{"compound": "HfNbSn(100) surface", "space_group": "I4/mmm, No. 139", "system": "8.0 Å film", "method": "r2SCAN", "theoretical bandgap [eV]": 0.00}
{"compound": "ordered Ba0.5Ca0.5S", "space_group": "P63/mmc, No. 194", "method": "LDA", "theoretical bandgap [eV]": 1.85}
{"compound": "Zr3GeO(100) surface", "space_group": "Cmcm, No. 63", "system": "7.0 Å film", "method": "HSE06", "theoretical bandgap [eV]": 0.00}
{"compound": "Pd8SbSe2", "space_group": "C2/m", "system": "(100) surface, 13.9 Å film", "method": "HSE06", "theoretical bandgap [eV]": 0.00}
{"compound": "SrCoSeO6(11-20) surface", "space_group": "P312, No. 149", "system": "7.3 Å film", "method": "HSE06", "theoretical bandgap [eV]": 2.66}
{"compound": "LaAu3Al3", "space_group": "Pmmn, No. 59", "method": "HSE06", "theoretical bandgap [eV]": 0.00}
{"compound": "ordered BaCaSnAs0.5P1.5", "space_group": "Cm, No. 8", "method": "HSE06", "theoretical bandgap [eV]": 1.14}
{"compound": "YScAgZn(110) surface", "space_group": "F-43m, No. 216", "system": "9.8 Å film", "method": "TASK", "theoretical bandgap [eV]": 0.00}